DFT results

crystal & symmetry & method & remark & result \\
\hline
Sc2O & R-3m & r2SCAN+rVV10 & - & middle principal plasma frequency normalised by the highest 1; solar absorptivity of a planar surface 43 %; visible light transmittance of a film 10 nm thick 34 %; plasmonic quality factor −ε$_{1}$/ε$_{2}$ at 1064 nm 0.35; spectral reflectance at 1064 nm 66 %; absolute reflectance anisotropy between polarizations at 1064 nm 25 points \\
Hf$_{2}$Te & C2/m, No. 12 & r2SCAN+rVV10 & - & middle principal plasma frequency normalised by the highest 0.62; solar absorptivity of a planar surface 51 %; visible light transmittance of a film 200 nm thick 0.00 %; plasmonic quality factor −ε$_{1}$/ε$_{2}$ at 555 nm 0.00; spectral reflectance at 555 nm 46 %; absolute reflectance anisotropy between polarizations at 555 nm 2 points \\
AlB2-type hafnium diboride & - & r²SCAN & - & middle principal plasma frequency normalised by the highest 1; solar absorptivity of a planar surface 45 %; visible light transmittance of a film 10 nm thick 22 %; plasmonic quality factor −ε$_{1}$/ε$_{2}$ at 633 nm 0.00; spectral reflectance at 633 nm 53 %; absolute reflectance anisotropy between polarizations at 633 nm 0 points \\
Sc$_{4}$AsS$_{2}$ & Cmcm, No. 63 & r²SCAN & - & middle principal plasma frequency normalised by the highest 0.97; solar absorptivity of a planar surface 50 %; visible light transmittance of a film 200 nm thick 0.00 %; plasmonic quality factor −ε$_{1}$/ε$_{2}$ at 555 nm 0.00; spectral reflectance at 555 nm 42 %; absolute reflectance anisotropy between polarizations at 555 nm 5 points \\
Ti5Sn3 & P63/mcm & r2SCAN+rVV10 & - & middle principal plasma frequency normalised by the highest 0.65; solar absorptivity of a planar surface 46 %; visible light transmittance of a film 10 nm thick 30 %; plasmonic quality factor −ε$_{1}$/ε$_{2}$ at 633 nm 0.12; spectral reflectance at 633 nm 54 %; absolute reflectance anisotropy between polarizations at 633 nm 10 points \\
Cu5As2 & Ibam & r²SCAN & - & middle principal plasma frequency normalised by the highest 0.98; solar absorptivity of a planar surface 45 %; visible light transmittance of a film 10 nm thick 22 %; plasmonic quality factor −ε$_{1}$/ε$_{2}$ at 633 nm 0.00; spectral reflectance at 633 nm 44 %; absolute reflectance anisotropy between polarizations at 633 nm 9 points \\
Y$_{4}$C$_{5}$ & Pbam, No. 55 & r2SCAN+rVV10 & - & middle principal plasma frequency normalised by the highest 0.88; solar absorptivity of a planar surface 59 %; visible light transmittance of a film 10 nm thick 52 %; plasmonic quality factor −ε$_{1}$/ε$_{2}$ at 633 nm 0.00; spectral reflectance at 633 nm 32 %; absolute reflectance anisotropy between polarizations at 633 nm 5 points \\
Sc2AsSe & P63/mmc & r²SCAN & - & middle principal plasma frequency normalised by the highest 1; solar absorptivity of a planar surface 61 %; visible light transmittance of a film 10 nm thick 49 %; plasmonic quality factor −ε$_{1}$/ε$_{2}$ at 633 nm 0.00; spectral reflectance at 633 nm 30 %; absolute reflectance anisotropy between polarizations at 633 nm 5 points \\
SrLaBi & I4/mmm, No. 139 & r2SCAN+rVV10 & - & middle principal plasma frequency normalised by the highest 1; solar absorptivity of a planar surface 58 %; visible light transmittance of a film 10 nm thick 39 %; plasmonic quality factor −ε$_{1}$/ε$_{2}$ at 633 nm 0.00; spectral reflectance at 633 nm 34 %; absolute reflectance anisotropy between polarizations at 633 nm 11 points \\
La$_{3}$GeN & Pm-3m, No. 221 & r²SCAN & - & middle principal plasma frequency normalised by the highest 1; solar absorptivity of a planar surface 50 %; visible light transmittance of a film 10 nm thick 28 %; plasmonic quality factor −ε$_{1}$/ε$_{2}$ at 633 nm 0.00; spectral reflectance at 633 nm 43 %; absolute reflectance anisotropy between polarizations at 633 nm 0 points \\
La$_{2}$InBi$_{4}$ & P-4m2, No. 115 & r2SCAN+rVV10 & - & middle principal plasma frequency normalised by the highest 1; solar absorptivity of a planar surface 46 %; visible light transmittance of a film 200 nm thick 0.00 %; plasmonic quality factor −ε$_{1}$/ε$_{2}$ at 555 nm 0.00; spectral reflectance at 555 nm 52 %; absolute reflectance anisotropy between polarizations at 555 nm 6 points \\
ScZrNi$_{2}$Sn$_{2}$ & R3m, No. 160 & r²SCAN & - & middle principal plasma frequency normalised by the highest 1; solar absorptivity of a planar surface 56 %; visible light transmittance of a film 10 nm thick 30 %; plasmonic quality factor −ε$_{1}$/ε$_{2}$ at 633 nm 0.00; spectral reflectance at 633 nm 44 %; absolute reflectance anisotropy between polarizations at 633 nm 1 points \\
Sr$_{3}$Zn$_{2}$Bi$_{4}$ & C2/m, No. 12 & r²SCAN & - & middle principal plasma frequency normalised by the highest 0.79; solar absorptivity of a planar surface 60 %; visible light transmittance of a film 10 nm thick 26 %; plasmonic quality factor −ε$_{1}$/ε$_{2}$ at 633 nm 0.00; spectral reflectance at 633 nm 43 %; absolute reflectance anisotropy between polarizations at 633 nm 11 points \\
Li2PdGe & F-43m & r2SCAN+rVV10 & - & middle principal plasma frequency normalised by the highest 1; solar absorptivity of a planar surface 18 %; visible light transmittance of a film 10 nm thick 69 %; plasmonic quality factor −ε$_{1}$/ε$_{2}$ at 633 nm 5.73; spectral reflectance at 633 nm 91 %; absolute reflectance anisotropy between polarizations at 633 nm 0 points \\
Ti$_{3}$P & P4$_{2}$/n, No. 86 & r²SCAN & - & middle principal plasma frequency normalised by the highest 0.77; solar absorptivity of a planar surface 43 %; visible light transmittance of a film 10 nm thick 23 %; plasmonic quality factor −ε$_{1}$/ε$_{2}$ at 633 nm 0.04; spectral reflectance at 633 nm 55 %; absolute reflectance anisotropy between polarizations at 633 nm 1 points \\
PrNdTe & I4/mmm & r²SCAN & - & middle principal plasma frequency normalised by the highest 1; solar absorptivity of a planar surface 43 %; visible light transmittance of a film 10 nm thick 36 %; plasmonic quality factor −ε$_{1}$/ε$_{2}$ at 633 nm 0.38; spectral reflectance at 633 nm 58 %; absolute reflectance anisotropy between polarizations at 633 nm 19 points \\
Pd2Al & Pnma & r²SCAN & - & middle principal plasma frequency normalised by the highest 0.89; solar absorptivity of a planar surface 35 %; visible light transmittance of a film 200 nm thick 0.00 %; plasmonic quality factor −ε$_{1}$/ε$_{2}$ at 555 nm 0.61; spectral reflectance at 555 nm 62 %; absolute reflectance anisotropy between polarizations at 555 nm 7 points \\
MoSi2-type Hf2Cu & I4/mmm & r²SCAN & - & middle principal plasma frequency normalised by the highest 1; solar absorptivity of a planar surface 43 %; visible light transmittance of a film 10 nm thick 22 %; plasmonic quality factor −ε$_{1}$/ε$_{2}$ at 350 nm 0.46; spectral reflectance at 350 nm 54 %; absolute reflectance anisotropy between polarizations at 350 nm 6 points \\
Ba4SnSb & I4mm & r²SCAN & - & middle principal plasma frequency normalised by the highest 1; solar absorptivity of a planar surface 64 %; visible light transmittance of a film 10 nm thick 46 %; plasmonic quality factor −ε$_{1}$/ε$_{2}$ at 633 nm 0.00; spectral reflectance at 633 nm 36 %; absolute reflectance anisotropy between polarizations at 633 nm 16 points \\
Hf$_{2}$Ta$_{2}$Rh & I4/mmm, No. 139 & r²SCAN & - & middle principal plasma frequency normalised by the highest 1; solar absorptivity of a planar surface 37 %; visible light transmittance of a film 200 nm thick 0.00 %; plasmonic quality factor −ε$_{1}$/ε$_{2}$ at 555 nm 0.03; spectral reflectance at 555 nm 53 %; absolute reflectance anisotropy between polarizations at 555 nm 2 points \\
Y3CuO & Cmcm & r²SCAN & - & middle principal plasma frequency normalised by the highest 0.75; solar absorptivity of a planar surface 47 %; visible light transmittance of a film 200 nm thick 0.00 %; plasmonic quality factor −ε$_{1}$/ε$_{2}$ at 555 nm 0.37; spectral reflectance at 555 nm 52 %; absolute reflectance anisotropy between polarizations at 555 nm 4 points \\
Ti$_{2}$CN & R-3m, No. 166 & r²SCAN & - & middle principal plasma frequency normalised by the highest 1; solar absorptivity of a planar surface 47 %; visible light transmittance of a film 10 nm thick 51 %; plasmonic quality factor −ε$_{1}$/ε$_{2}$ at 800 nm 0.581; spectral reflectance at 800 nm 49 %; absolute reflectance anisotropy between polarizations at 800 nm 6 points \\
In$_{3}$Te$_{2}$Se$_{2}$ & R-3m, No. 166 & r2SCAN+rVV10 & - & middle principal plasma frequency normalised by the highest 1; solar absorptivity of a planar surface 60 %; visible light transmittance of a film 10 nm thick 44 %; plasmonic quality factor −ε$_{1}$/ε$_{2}$ at 633 nm 0.00; spectral reflectance at 633 nm 33 %; absolute reflectance anisotropy between polarizations at 633 nm 5 points \\
Sc$_{3}$CoSi$_{3}$ & C2/m, No. 12 & r²SCAN & - & middle principal plasma frequency normalised by the highest 0.74; solar absorptivity of a planar surface 50 %; visible light transmittance of a film 10 nm thick 30 %; plasmonic quality factor −ε$_{1}$/ε$_{2}$ at 633 nm 0.00; spectral reflectance at 633 nm 43 %; absolute reflectance anisotropy between polarizations at 633 nm 5 points \\
InNbS$_{2}$ & P-6m2, No. 187 & r2SCAN+rVV10 & - & middle principal plasma frequency normalised by the highest 1; solar absorptivity of a planar surface 56 %; visible light transmittance of a film 200 nm thick 0.00 %; plasmonic quality factor −ε$_{1}$/ε$_{2}$ at 555 nm 0.00; spectral reflectance at 555 nm 43 %; absolute reflectance anisotropy between polarizations at 555 nm 15 points \\
Pd$_{5}$Pt$_{2}$ & C2/m, No. 12 & r2SCAN+rVV10 & - & middle principal plasma frequency normalised by the highest 0.99; solar absorptivity of a planar surface 22 %; visible light transmittance of a film 10 nm thick 20 %; plasmonic quality factor −ε$_{1}$/ε$_{2}$ at 1064 nm 1.02; spectral reflectance at 1064 nm 83 %; absolute reflectance anisotropy between polarizations at 1064 nm 0 points \\
Bi$_{8}$Te$_{3}$ & R-3m, No. 166 & r2SCAN+D4 & only rough, in a semimetal & middle principal plasma frequency normalised by the highest 1 \\
YCu$_{2}$Si$_{2}$ & I4/mmm, No. 139 & r²SCAN & - & middle principal plasma frequency normalised by the highest 1; solar absorptivity of a planar surface 46 %; visible light transmittance of a film 10 nm thick 28 %; plasmonic quality factor −ε$_{1}$/ε$_{2}$ at 633 nm 0.00; spectral reflectance at 633 nm 52 %; absolute reflectance anisotropy between polarizations at 633 nm 2 points \\
MnNi4Zn3 & I4/mmm & r²SCAN & - & middle principal plasma frequency normalised by the highest 0.74; solar absorptivity of a planar surface 36 %; visible light transmittance of a film 10 nm thick 26 %; plasmonic quality factor −ε$_{1}$/ε$_{2}$ at 633 nm 0.36; spectral reflectance at 633 nm 61 %; absolute reflectance anisotropy between polarizations at 633 nm 5 points \\
Y$_{3}$IrGa$_{3}$ & C2/m, No. 12 & r²SCAN & - & middle principal plasma frequency normalised by the highest 0.69; solar absorptivity of a planar surface 49 %; visible light transmittance of a film 10 nm thick 31 %; plasmonic quality factor −ε$_{1}$/ε$_{2}$ at 633 nm 0.00; spectral reflectance at 633 nm 47 %; absolute reflectance anisotropy between polarizations at 633 nm 5 points \\
Nb$_{3}$Se$_{4}$ & P6$_{3}$/m, No. 176 & r2SCAN+D4 & - & middle principal plasma frequency normalised by the highest 0.20; solar absorptivity of a planar surface 60 % \\
Zr$_{5}$MnSb$_{2}$ & I4/mcm, No. 140 & r²SCAN & - & middle principal plasma frequency normalised by the highest 0.58; solar absorptivity of a planar surface 45 %; visible light transmittance of a film 10 nm thick 30 %; plasmonic quality factor −ε$_{1}$/ε$_{2}$ at 633 nm 0.04; spectral reflectance at 633 nm 52 %; absolute reflectance anisotropy between polarizations at 633 nm 5 points \\